Compound, System, Theory, Remark, Result
Ge–Ge bond scission by OH⁻ in water for the germanium model cluster Ge(OH)₃–GeH₃, "associative pathway, 3 additional explicit waters, etchant concentration 1 mol/L", ωB97M-V/SMD//B3LYP-D4, this method missed its lab check; ωB97M-V's barriers for Ge and SiGe are far above those from measured etch rates, "Gibbs free energy of activation ΔG‡ at 25 °C for the greatest climb from the reactants or any previously reached minimum 77.4 kJ mol⁻¹; log₁₀(k_TST/s⁻¹) per bond (25 °C, [etchant] = 1 M) -0.8; log10 k_Eyring (second order, per bond, k in L mol⁻¹ s⁻¹, dilute limit, 25 °C) -0.8"
bare anatase TiO2(101), "reaction SiMe3(NMe2) → SiMe3* + NMe2* (dissociative adsorption), 1.16 nm² cell", r2SCAN+rVV10, not checked against measurements, reactant adsorption energy (negative if bound) -1.25 eV; E(product) − E(separated reactants) -1.32 eV